Compound & Space group & System & Method & Work function φ [eV] \\
\hline
rhombohedral Fe$_{2}$Co$_{2}$Ge & R$\bar{3}$m & (0001) slab, outermost layer Ge, subsurface Co & r²SCAN & 4.95 \\
tetragonal CaIr$_{2}$Si$_{2}$ & I4/mmm & (103) slab, outermost layer Ir, subsurface Si & r²SCAN & 4.12 \\
ThCr2Si2-type SrCo$_{2}$Si$_{2}$ & I4/mmm & (001) slab, outermost layer half a plane of Sr, subsurface Si & r²SCAN & 1.73 \\
YSc6Zr & P-6m2 & (10-11) surface, ending in 2 Sc over 2 Sc and ScZr & r²SCAN & 2.95 \\
hexagonal MgMn$_{3}$Ru$_{3}$As$_{4}$ & P$\bar{6}$m2 & (10$\bar{1}$1) slab, outermost layer Mn, subsurface As & r²SCAN & 4.12 \\
orthorhombic Sr$_{2}$GaSi$_{3}$ & Pmm2 & (001) slab, outermost layer half a plane of Sr, subsurface Ga & r²SCAN & 2.53 \\
trigonal NiAuIn$_{2}$ & P$\bar{3}$m1 & (10$\bar{1}$1) slab, outermost layer half a plane of Ni, subsurface In & r²SCAN & 4.12 \\
monoclinic Zr$_{8}$C$_{2}$N & C2/m & (001) slab, outermost layer Zr$_{4}$C, subsurface N & r²SCAN & 4.10 \\